## non-crystalline 50.3TiO2·35.4HfO2·14.3La2O3
r2SCAN with HSE06's shift results
remark: a learned potential made the glass
calculated Tauc gap: 4.38 eV
refractive index at 633 nm: 2.187

## non-crystalline As10Te90
r2SCAN with HSE06's shift results
remark: a learned potential made the glass; this method failed a lab check: Tauc gap, between like materials
calculated Tauc gap: 0.561 eV

## non-crystalline 69TiO2·31ZrO2
r2SCAN with HSE06's shift results
remark: a learned potential made the glass
calculated Tauc gap: 4.11 eV
refractive index at 633 nm: 2.342

## amorphous As46Ge23Se31
r2SCAN with HSE06's shift results
remark: a learned potential made the glass; this method failed a lab check: Tauc gap, between like materials
calculated Tauc gap: 0.886 eV

## amorphous Ti46Hf27Zr27 oxide
r2SCAN with HSE06's shift results
remark: a learned potential made the glass
calculated Tauc gap: 4.15 eV
refractive index at 633 nm: 2.279

## non-crystalline 43.9In2O3·40.3SiO2·15.8SnO2
r2SCAN with HSE06's shift results
remark: a learned potential made the glass
calculated Tauc gap: 3.01 eV
refractive index at 633 nm: 1.902

## amorphous Ge43Se40Te17
r2SCAN with HSE06's shift results
remark: a learned potential made the glass; this method failed a lab check: Tauc gap, between like materials
calculated Tauc gap: 0.909 eV

## non-crystalline Si16Sb22Te62
r2SCAN with HSE06's shift results
remark: a learned potential made the glass; this method failed a lab check: Tauc gap, between like materials
calculated Tauc gap: 0.932 eV

## non-crystalline 10.4SiO2·3.6Al2O3·86TeO2
r2SCAN with HSE06's shift results
remark: a learned potential made the glass
calculated Tauc gap: 3.64 eV
refractive index at 633 nm: 2.095

## non-crystalline Si0.75Y0.25O1.685N0.127
r2SCAN with HSE06's shift results
remark: a learned potential made the glass
calculated Tauc gap: 5.70 eV
refractive index at 633 nm: 1.670

## non-crystalline 43.2Ta2O5·16.8Al2O3·30.4WO3·9.6TiO2
r2SCAN with HSE06's shift results
remark: a learned potential made the glass
calculated Tauc gap: 4.30 eV
refractive index at 633 nm: 1.979

## amorphous Hf93La7 oxynitride with 35% N
r2SCAN with HSE06's shift results
remark: a learned potential made the glass
calculated Tauc gap: 3.52 eV
refractive index at 633 nm: 2.369

## amorphous Si76P24 oxide
r2SCAN with HSE06's shift results
remark: a learned potential made the glass
calculated Tauc gap: 8.03 eV
refractive index at 633 nm: 1.485

## non-crystalline Ge48Si5Sb9Se38
r2SCAN with HSE06's shift results
remark: a learned potential made the glass; this method failed a lab check: Tauc gap, between like materials
calculated Tauc gap: 0.566 eV

## amorphous Ge19S64Te17
r2SCAN with HSE06's shift results
remark: a learned potential made the glass; this method failed a lab check: Tauc gap, between like materials
calculated Tauc gap: 1.48 eV

## amorphous Nb47Hf45Al8 oxide
r2SCAN with HSE06's shift results
remark: a learned potential made the glass
calculated Tauc gap: 4.21 eV
refractive index at 633 nm: 2.153

## non-crystalline 57.1SiO2·21.4Al2O3·21.4P2O5
r2SCAN with HSE06's shift results
remark: a learned potential made the glass
calculated Tauc gap: 7.29 eV
refractive index at 633 nm: 1.507

## non-crystalline Sb40Te25Se35
r2SCAN with HSE06's shift results
remark: a learned potential made the glass; this method failed a lab check: Tauc gap, between like materials
calculated Tauc gap: 0.924 eV

## amorphous Sn78In17Si5 oxide
r2SCAN with HSE06's shift results
remark: a learned potential made the glass
calculated Tauc gap: 2.22 eV
refractive index at 633 nm: 2.060

## non-crystalline 63.2HfO2·14.9Al2O3·21.8BaO
r2SCAN with HSE06's shift results
remark: a learned potential made the glass
calculated Tauc gap: 5.59 eV
refractive index at 633 nm: 1.927

## amorphous Sb32Ge13Te55
r2SCAN with HSE06's shift results
remark: a learned potential made the glass; this method failed a lab check: Tauc gap, between like materials
calculated Tauc gap: 0.543 eV

## non-crystalline 35.1Ta2O5·25.7BaO·23TiO2·16.2WO3
r2SCAN with HSE06's shift results
remark: a learned potential made the glass
calculated Tauc gap: 4.30 eV
refractive index at 633 nm: 2.029

## non-crystalline Zr0.41Hf0.32Ba0.27O0.742N0.658
r2SCAN with HSE06's shift results
remark: a learned potential made the glass
calculated Tauc gap: 3.14 eV
refractive index at 633 nm: 2.348

## non-crystalline In13Ge31Te33Se23
r2SCAN with HSE06's shift results
remark: a learned potential made the glass; this method failed a lab check: Tauc gap, between like materials
calculated Tauc gap: 0.738 eV

## non-crystalline 76SnO2·14WO3·10ZnO
r2SCAN with HSE06's shift results
remark: a learned potential made the glass
calculated Tauc gap: 3.01 eV
refractive index at 633 nm: 2.047

## non-crystalline 65Al2O3·35B2O3
r2SCAN with HSE06's shift results
remark: a learned potential made the glass
calculated Tauc gap: 6.34 eV
refractive index at 633 nm: 1.623

## amorphous Al56Hf39Ti5 oxide
r2SCAN with HSE06's shift results
remark: a learned potential made the glass
calculated Tauc gap: 4.64 eV
refractive index at 633 nm: 1.906

## non-crystalline Ga13Ge23Sb23Se41
r2SCAN with HSE06's shift results
remark: a learned potential made the glass; this method failed a lab check: Tauc gap, between like materials
calculated Tauc gap: 0.748 eV

## non-crystalline 33.3Lu2O3·41.3HfO2·25.3ZrO2
r2SCAN with HSE06's shift results
remark: a learned potential made the glass
calculated Tauc gap: 5.35 eV
refractive index at 633 nm: 2.064

## non-crystalline Sn12Sb10Te52S26
r2SCAN with HSE06's shift results
remark: a learned potential made the glass; this method failed a lab check: Tauc gap, between like materials
calculated Tauc gap: 0.358 eV

## amorphous Ge47In19Se34
r2SCAN with HSE06's shift results
remark: a learned potential made the glass; this method failed a lab check: Tauc gap, between like materials
calculated Tauc gap: 0.492 eV

## non-crystalline Ge34Te50Se16
r2SCAN with HSE06's shift results
remark: a learned potential made the glass; this method failed a lab check: Tauc gap, between like materials
calculated Tauc gap: 0.676 eV